Computed values

## AlN(0001) fully covered by NH₂ and NH₃ in a 3:1 ratio, one per top Al site, tricarbonyl(cycloheptatriene)molybdenum adsorbed, slab cell with a surface area of 1.00 nm²
optB88-vdW//r2SCAN+rVV10 results
remark: not checked against measurements; the polar slab has an unscreened field
molecular adsorption energy (negative if bound): -0.82 eV

## Mo (110), bare, MoO2Cl2 adsorbed on a full inhibitor layer of butylamine (bound by BuNH2 → C4H10N* + ½ H2; 5.9 per nm²), slab cell with a surface area of 1.54 nm²
rev-vdW-DF2//r2SCAN+rVV10 results
remark: not checked against measurements; it binds more strongly between the inhibitors; the adsorbed precursor is ionized, so this holds only at about one per cell
molecular adsorption energy (negative if bound): -0.63 eV